Computed values

LiRh (P-6m2)
functional: DFT-PBEsol
ΔH_f: -0.13 eV/atom

BaF5La (C2/c)
functional: DFT-r2SCAN
ΔH_f: -4.35 eV/atom

CaP4Sr2 (Fdd2)
functional: DFT-r2SCAN
ΔH_f: -1.14 eV/atom

half-Heusler PtSnZr
functional: DFT-r2SCAN
ΔH_f: -1.15 eV/atom

Mn3Sn(PO4)4 (Pm)
functional: r2SCAN+U
ΔH_f: -2.31 eV/atom

HfRh3 (Pm-3m)
functional: DFT-r2SCAN
ΔH_f: -0.80 eV/atom

SbSe (P-3m1)
functional: optB86b-vdW
ΔH_f: -0.21 eV/atom

B4Cr3 (Immm)
functional: DFT-PBEsol
ΔH_f: -0.51 eV/atom
experiment: formation enthalpy = -281.2 kJ/mol (orthorhombic, 298 K)

AsTe2Ti2 (R-3m)
functional: DFT-r2SCAN
ΔH_f: -0.92 eV/atom

F5Li2V (C2/c)
functional: r2SCAN+U
ΔH_f: -3.20 eV/atom

Si10TaW4 (I4/mmm)
functional: DFT-r2SCAN
ΔH_f: -0.33 eV/atom

N2SeZr2 (P63/mmc)
functional: DFT-r2SCAN
ΔH_f: -1.89 eV/atom

TiOF2 (P4/mmm)
functional: DFT-r2SCAN
ΔH_f: -3.46 eV/atom

monoclinic BiLaOS2
functional: r2SCAN+rVV10
ΔH_f: -1.98 eV/atom

Ho5Ir2O12 (C2/m), no spin
functional: DFT-r2SCAN
ΔH_f: -2.91 eV/atom

AgBSe2 (I-42d)
functional: HSE06+D3
ΔH_f: -0.15 eV/atom

O2SnV (C2/m)
functional: DFT-r2SCAN
ΔH_f: -1.89 eV/atom

B2Co2Sc (I4/mmm)
functional: DFT-r2SCAN
ΔH_f: -0.56 eV/atom

Cu2SiTe4Zn (I-4)
functional: r2SCAN+rVV10
ΔH_f: -0.21 eV/atom

AlB4Ti3 (Pmmm)
functional: DFT-r2SCAN
ΔH_f: -0.91 eV/atom

Eu3GeO (Imma)
functional: DFT-r2SCAN
ΔH_f: -1.65 eV/atom

BeAl2SiN4 (Pc)
functional: DFT-r2SCAN
ΔH_f: -1.50 eV/atom

AsHgP (I212121)
functional: DFT-r2SCAN
ΔH_f: 0.04 eV/atom

Sb4Se8Si (F-43m)
functional: r2SCAN+rVV10
ΔH_f: -0.30 eV/atom